First-principles data

Crystal, Space group, Case, Method, Result
sapphire (alumina), -, "interstitial oxygen neighboring interstitial oxygen (Oᵢ–Oᵢ), defect charge +1, electron spin 1/2, point symmetry ~C1", DD-PBE0 on HSE06 geometries, total net spin on aluminum atoms -0.01 electrons; total net spin on oxygen atoms 1.00 electrons
wurtzite AlN, P63mc, "O on N's site next to a vacancy of Al, charge 0, spin 1, about Cs symmetry", r²SCAN on HSE06 geometries, total net spin on aluminum atoms 0.00 electrons; total net spin on nitrogen atoms 2.00 electrons; total net spin on oxygen atoms 0.00 electrons